First-principles data

DFT-PBEsol predicts that Ca3Cu3Ga6SnSi2 (C2) has a volume of 18.3 Å³ per atom.

HSE12s predicts that LaRhGa(100) (#129) (6.4 Å thick film) has a density of states within about 0.2 eV of the Fermi level of 0.576 states/eV per atom.

vdW-DF2 gives iron at the silicon position in FeSi-type RuSi (#198) (sublattice concentration 1/16) a net spin moment of the cell of 4.001 μB and a largest spin moment on one atom of 2.909 μB.

DFT-r2SCAN predicts that platinum at the palladium position in CoPdZn₆ (#123) (sublattice concentration 1/4) has a density of states within about 0.4 eV of the Fermi level of 0.337 states/eV per atom, a spin polarisation near the Fermi level of -19.64 %, a net spin moment of the cell of 5.829 μB and a largest spin moment on one atom of 1.526 μB.